Simulation summary

PET-MAD-S 1.6+D3(BJ) (machine-learned potential) predicts that Cd4SeSPo2 in I-4, No. 82 has a mean atomic volume of 31.5 Å³ per atom.